{"formula": "Sc9C2S8", "sg": "P-1", "xc": "DFT-r2SCAN", "net magnetization [μB per atom]": 0.0}
{"formula": "AlB8", "sg": "P-3m1", "xc": "DFT-r2SCAN", "net magnetization [μB per atom]": 0.0}